Crystal  Functional  Remark  log10 of the number of compensating elementary charges per cm³
10^15 cm⁻³ Ag-doped ZnO from growth at 800 °C and anion share 1  Ours   (r2SCAN)  an upper limit  12
beryllium-doped GaP with a dopant concentration of 10^15.3 cm⁻³, annealed at 550 °C after growth at 600 °C, an anion share of 0.57 and a hydrogen partial pressure of 10^−1 bar  HSE (33% exact exchange) defect energies in mass action  an upper limit  12
zinc-doped GaSb containing 25 mol% GaAs, with a dopant concentration of 10^19.35 cm⁻³, after growth in 10^−4 bar of hydrogen at 400 °C and anion share 0.5 followed by annealing at 350 °C  Ours   (r2SCAN)  an upper limit  12
CuGaSe2:Na ([Na] = 10^16 cm⁻³, growth temperature 600 °C, anion share 1, Cu share 1)  HSE (33% exact exchange) defect energies with mass action  -  15.81